First-principles data

Within r2SCAN, trigonal Nb$_2$C (P$\bar{3}$m1, trigonal) (under 3 GPa) is found to have an average DOS within approximately ±0.2 eV of the Fermi level of 0.339 states/eV per atom, a mean Fermi speed of 3.456 10⁵ m/s, a product of resistivity and electron mean free path, averaged over directions of 24.75 10⁻¹⁶ Ω m², an in-plane ρ$_0$ × λ (⊥ c) of 26.09 10⁻¹⁶ Ω m² and a product of resistivity and electron mean free path along the c direction of 22.44 10⁻¹⁶ Ω m². ThCr2Si2-type BaPd$_2$As$_2$ (I4/mmm, tetragonal) was studied in PBE, where its average DOS within approximately ±0.2 eV of the Fermi level equals 0.447 states/eV per atom. tetragonal CuMgAs (P4/nmm, tetragonal) was studied in PBEsol, where its average DOS within approximately ±0.2 eV of the Fermi level equals 0.346 states/eV per atom. B2 MgSc (Pm$\bar{3}$m, cubic) was studied in PBE, where its average DOS within approximately ±0.2 eV of the Fermi level equals 1.210 states/eV per atom.